Calculated properties

When Ba2CoGa in R3m, #160 is calculated with rev-vdW-DF2 (remark: doubtful), the Fermi-surface average of v_F is 2.111 10⁵ m/s.
When MgLaPd2 in P4/mmm, #123 is calculated with r²SCAN+SOC, the Fermi-surface average of v_F is 5.923 10⁵ m/s.
We ran HSE06 on Sn2CuIn in P4/mmm, #123 (remark: doubtful) and found that its Fermi-surface average of v_F is 11.44 10⁵ m/s.
When Ca3Mg in P-6m2, #187 is calculated with BEEF-vdW (remark: doubtful), the Fermi-surface average of v_F is 2.841 10⁵ m/s.